DFT results

At the HISS level, a Si dangling bond (backed by two Si and one Ge, a centre of the Pb family) with added Br near the interface of SiO2 on Si0.75Ge0.25(001) strained to Si (0.9 Å into the Si0.75Ge0.25 from interface 1) (remark: one site in one model; the site was built around H, so may be tight; a lower structure may be missing; not checked against measurements) shows a passivation reaction energy E_r (products minus reactants) using Br2 molecules as the reference, with the Fermi level halfway between the Si0.75Ge0.25 band edges of -2.14 eV and a defect passivation reaction energy from HBr evolving 1/2 H2, exothermic negative, E_F at midgap of Si0.75Ge0.25 of -1.58 eV.
At the hybrid DFT (HSE06) level, an As dangling bond (backed by one As, one Ga and one In) with added Br near the interface of Al2O3 on As-terminated In0.5Ga0.5As(001) (interface 1 (Al2O3 on the upper As-terminated In0.5Ga0.5As(001) face), 0.9 Å into the In0.5Ga0.5As) (remark: one site in one model; the site was built around H, so may be tight; a lower structure may be missing; the passivant also bonds to other atoms; not checked against measurements) shows a passivation reaction energy E_r (products minus reactants) using Br2 molecules as the reference, with the Fermi level halfway between the In0.5Ga0.5As band edges of -0.77 eV and a defect passivation reaction energy from HBr evolving 1/2 H2, exothermic negative, E_F at midgap of In0.5Ga0.5As of -0.23 eV.